Simulation summary

Task: estimate the DFT-r2SCAN result for polar orthorhombic (Pca21) Hf0.5Zr0.5O2 with Ce on 6.25% of the cation sites ((001) film at +3% biaxial strain, one quasi-random Hf15Zr15Ce2O64 cell, uniform polarization reversal with the polar and spacer layers swapping roles) (remark: the same calculation in r2SCAN+rVV10 missed its lab check; real films switch at far lower fields).
Answer: Ec (intrinsic, max. path slope, forward) 23.6 MV/cm and backward intrinsic coercive field (maximum-slope estimate from the switching path) 36.0 MV/cm